| crystal | functional | remark | point-defect segregation energy from bulk MoSi2 (negative if exothermic) [eV] |
|---|---|---|---|
| diffusion of the pair of substitutional P and a vacancy on Si sites along the (114)[1-10] symmetric tilt grain boundary in C11b MoSi2 | r2SCAN | not checked against measurements | -1.99 |